Calculated properties

compound, symmetry, system, method, λ, conduction-electron mean free path at room temperature [nm]
CoCuIn3, "P3m1, No. 156", "(11-20) plane strained biaxially by +3%, remaining dimensions unchanged", DFT (r2SCAN), 0.183, 13.87